At the DFT-r2SCAN level, LuO2 (C2/m, monoclinic) shows a theoretical E_gap of 4.30 eV.
At the DFT-PBEsol level, Ba4Si2Se7S (Pm, monoclinic) shows a compression modulus of 30 GPa.
At the DFT-HSE06 level, NaAgZnSiTe4 (I-4, tetragonal) shows a volume of 31.6 Å^3/atom.
At the ωB97X level, Cs2K2Mg4SbAs3 (I4mm, tetragonal) shows a theoretical E_gap of 5.23 eV.
At the DFT-PBEsol level, InAl3P4 (Pm, monoclinic) shows a lattice parameter a of 6.455 Å, a cell length b of 3.930 Å, a c-axis lattice parameter of 6.804 Å, a crystallographic density Dx of 3.075 g/cm³, a mean nearest-neighbor separation of 2.382 Å and an interaxial angle β in the conventional cell of 90.06 °.
At the DD-RSH-CAM level, Cs2O8IBr (I-4m2, tetragonal) shows a theoretical smallest direct gap of 8.151 eV.
According to PBEsol+U+SOC, PdZrF6 (R-3) has a theoretical E_gap of 0.00 eV.
According to DFT-HSE06, WO3 (P-421m) (-2.25% biaxial strain in the (100) plane, other dimensions held) has a lowest zone-centre optic mode frequency (negative when imaginary) of -286.2 1/cm.
According to SCAN+rVV10, SnS2 (R-3m) has a volume of 23.5 Å^3/atom.
According to DFT-PBEsol, Sr2Au (Fm-3m, cubic) has a single-crystal elastic constant C44 of 1.89 GPa, an unscreened plasma energy averaged over polarisation directions of 3.528 eV, a direction-averaged resistivity scaling figure of merit (ρ0λ) of 17.69 10⁻¹⁶ Ω m² and a νH of 0.391.
According to DFT-r2SCAN, TiRuAl2 (F-43m, cubic) (at a pressure of 8 GPa) has a lattice parameter a of 6.033 Å, a crystallographic density Dx of 6.139 g/cm³, a mean nearest-neighbor separation of 2.612 Å, a distance from ruthenium to the closest atom in its first coordination shell of 2.612 Å, a longest center-to-vertex distance in the Ru coordination polyhedron of 2.612 Å and a volume change of -4.104 %.
According to r2SCAN+D3(BJ)-ATM, YScIn2N4 (C2/m, monoclinic) has a formation energy per atom of -1.04 eV/atom.
According to PET-MAD-S 1.6 (machine-learned potential), InGa4P2Bi3 (R3m, rhombohedral) has a Hill shear modulus of 28.08 GPa, a Hill Young's modulus EH of 70.85 GPa, a single-crystal elastic constant C11 of 88.92 GPa, a single-crystal elastic constant C12 of 30.74 GPa, a single-crystal elastic constant C13 of 26.32 GPa and a single-crystal elastic constant C33 of 101.4 GPa.
At the DFT-HSE06 level, Sr2OIBr (Ima2, orthorhombic) shows a theoretical smallest direct gap of 4.700 eV.
According to DFT-r2SCAN, Ba4SrAu2S7O (Cm, monoclinic) (+3% biaxial strain parallel to (100), zero out-of-plane strain) (remark: without LO-TO splitting) has a top zone-centre optical mode of 483 1/cm.
According to DFT-PBEsol, In5P2As2Sb (I-4m2) has a theoretical E_gap of 0.00 eV.
At the DFT-r2SCAN level, SrCa3Te3S (Amm2, orthorhombic) shows an average ε∞ of 5.518 and a zero-frequency electronic refractive index (directional average) of 2.349.
According to HSE12s, ZrNiGeSi (Pmn21) has an electronic density of states near the Fermi level (within about 0.2 eV) of 0.203 states/eV per atom.
At the HSE06+D3 level, VF5 (P4/n) (at 3 GPa) shows a lattice parameter a of 5.844 Å, a c-axis lattice parameter of 4.320 Å, a crystallographic density Dx of 3.285 g/cm³, a mean nearest-neighbor separation of 1.714 Å, a distance from fluorine to the closest atom in its first coordination shell of 1.691 Å and a longest center-to-vertex distance in the F coordination polyhedron of 1.725 Å.
At the PET-OMat-S (machine-learned potential) level, AlB2-type ScB2 (-1.6% biaxial strain parallel to (0001)) shows an E_strained − E_unstrained of 8.307 meV/atom and an average in-plane normal stress (+ tensile, − compressive) of -7.959 GPa.
According to SevenNet-l3i5 (machine-learned potential), Na2MgZrSe4 (P2/m, monoclinic) has a volume of 23.6 Å^3/atom.
At the HSE12 level, CaScCu2Si2 (P-3m1) shows an electronic density of states near the Fermi level (within about 0.2 eV) of 0.308 states/eV per atom, a Hill shear modulus of 51.06 GPa, a Hill Young's modulus EH of 126.1 GPa, a single-crystal elastic constant C11 of 192.5 GPa, a single-crystal elastic constant C12 of 33.35 GPa and a single-crystal elastic constant C13 of 51.55 GPa.
According to mBEEF, SrCa2Te2Se (C2/m, monoclinic) (remark: doubtful: it includes the strain energy of another functional's geometry) has an E_mix (ref. SrCa2Te3 and SrCa2Se3, both P-3m1) of 20.85 meV/atom.
According to r2SCAN+rVV10, HfTi4S10 (C2/m, monoclinic) (-0.8% biaxial strain parallel to (001)) has an E_strained − E_unstrained of 0.923 meV/atom and an average in-plane normal stress (+ tensile, − compressive) of -0.933 GPa.